{"formula": "trigonal Ru2CoNi3(11-20) slab", "sg": "P3m1", "case": "film thickness 5.2 Å", "xc": "r²SCAN", "remark": "doubtful", "work function [eV]": 4.4}